cubic Ag2O [Pn-3m] by DFT (PBE) → computed energy of the lowest unoccupied state relative to the highest occupied state 0.000 eV
trigonal GST147, I on the Te site (site 1 of 4), 1/28 substitution by rVV10 → computed energy of the lowest unoccupied state relative to the highest occupied state 0.000 eV